Simulation summary

formula, symmetry, system, functional, remark, result
fergusonite GdNbO4, -, "titanium replacing gadolinium, 1 out of 4", r²SCAN, doubtful: it includes the strain energy of another functional's geometry, substitution energy 3.38 eV
ordered Cd0.25Zn0.75O, Pmn21, "magnesium replacing cadmium, 1 out of 4", LDA, doubtful: it includes the strain energy of another functional's geometry, substitution energy -3.47 eV
ThNiAl, P-62m, "(10-10)-oriented surface, d_slab = 12.0 Å", rVV10, -, density of states within about 0.2 eV of the Fermi level 0.715 states/eV per atom
antiferrodistortive SrTiO3, -, "magnesium replacing titanium, 1 out of 8", r2SCAN+D3(BJ)-ATM, doubtful, net spin moment of the cell 0.339 μB; largest spin moment on one atom 0.044 μB
ScIrAu2, P4/mmm, "neutral iridium-on-gold antisite, relative to the pure elements, supercell of 32 atoms", HSE06, doubtful: it includes the strain energy of another functional's geometry, defect formation energy -0.11 eV
Hf3Si2, P4/mbm, "gallium replacing hafnium (4-fold site), 1 out of 18", HSE03, -, density of states within about 0.4 eV of the Fermi level 0.455 states/eV per atom
MnIrPt2, P4/mmm, -, r2SCAN+rVV10, -, density of states within about 0.4 eV of the Fermi level 0.757 states/eV per atom; largest spin moment on one atom 3.945 μB
GeNO2, Pm, "phosphorus replacing germanium (site 2 of 2), 1 out of 8", rVV10, "doubtful: the moment doesn't fit the electron count, so bands are partly filled on this k-mesh", theoretical widest gap near the Fermi level 2.705 eV; theoretical gap between filled and empty levels 0.000 eV
IrNiCu2Al4, Cmm2, "neutral Ir-on-Ni antisite, 32-atom cell, from the pure elements", r2SCAN+rVV10, -, defect formation energy -1.40 eV
Mg2TiSiN4, Pmn21, -, PBEsol, -, energy of formation -1.29 eV/atom
1T-NbS2, P-3m1, -, r2SCAN+rVV10, -, density of states within about 0.4 eV of the Fermi level 0.516 states/eV per atom
BaAg2Ge2, Fmmm, -, HSE06, -, theoretical band gap 0.00 eV